First-principles data

## NaAcTe2 (space group No. 166)
r2SCAN+rVV10 results
volume: 36.3 A^3/atom

## Rh2IrIn3 (space group No. 65)
r2SCAN results
Rh 4d electron count per atom (filled states): 8.5
mean energy of the filled rhodium 4d states measured from the Fermi level: -2.61 eV
Ir 5d electron count per atom (filled states): 8.2
mean energy of the filled iridium 5d states measured from the Fermi level: -2.89 eV
In 5s electron count per atom (filled states): 0.9
mean energy of the filled indium 5s states measured from the Fermi level: -7.23 eV